{"formula": "monoclinic Sr₂HfMoO₆", "sg": "P2₁/c", "xc": "r2SCAN+U", "ΔEf [eV/atom]": -3.18}
{"formula": "tetragonal In₄Sn₄Bi", "sg": "I4/mmm", "xc": "r2SCAN", "DOS at EF with SOC [per eV per atom]": 0.46}
{"formula": "tetragonal Ga₂SiS", "sg": "I-42d", "xc": "HSE06 + SOC", "maximum hole effective mass over all directions [m_0]": 0.82, "mh* (DOS) [m_0]": 2.4, "effective DOS Nv (T = 300 K) [cm⁻³]": 9.5e+19}
{"formula": "orthorhombic V₃Mo₂Ru", "sg": "Cmmm", "xc": "r2SCAN", "L* value": 82, "a* (CIELAB colour)": 0.00, "yellowness (b*)": 2, "CIELAB chroma C*": 2}